Q: What does HSE06 give for a Si atom (bonded to 4 Si at 2.36 to 2.42 Å; 2.4 Å from the defect's centre; 1.5 Å into the Si from the interface) at a Si vacancy (charge 0; 0.9 Å into the Si from the interface) in a stack of Si(111)–SiO₂ interface (remark: one small model of the interface)?
A: The intrinsic-atomic-orbital (IAO) charge of Si (ground state) is -0.20 e.